Computed values

Task: estimate the HSE result for the H_N defect in β-N₄Si₃ (Wyckoff 2c N site on the threefold axis, charge state -2, H displaced off the site like an interstitial next to a vacancy).
Answer: interatomic distance between H and the closest of the silicon atoms neighboring it or its unrelaxed position 1.57 Å, hydrogen–silicon separation (2nd closest Si atom neighbouring H or its initial position) 1.68 Å, interatomic distance between H and the closest of the nitrogen atoms neighboring it or its unrelaxed position 2.15 Å, hydrogen–nitrogen separation (2nd closest N atom neighbouring H or its initial position) 2.17 Å, H–N distance for the 3rd nearest N atom among the neighbors of H and of its initial site 2.36 Å and H–Si distance for the 3rd nearest Si atom among the neighbors of H and of its initial site 2.47 Å